threefold-coordinated Ge (three Ge neighbours) with added F near the interface of nitrogen-incorporated GeO2 on Ge(001), 0.9 Å into the Ge from interface 2; DFT-r2SCAN (remark: one site in one model; shallow levels aren't counted; a lower structure may be missing); equilibrium charge state for any Fermi level position in the Ge gap 0.00 e